Calculations on Zr₂Co₂Ga [C2/c] with r2SCAN meta-GGA yield a DOS at E_F of 0.55 per eV per atom. Calculations on Sc₂HfZnN [P4/mmm] with r2SCAN meta-GGA yield a DOS at E_F of 0.37 per eV per atom. Calculations on In₆SnBi₂ [Amm2] with r2SCAN+rVV10 yield a DOS at E_F of 0.41 per eV per atom. Calculations on Pd₄AuTe [Cmmm] with r2SCAN meta-GGA yield a DOS at E_F of 0.44 per eV per atom.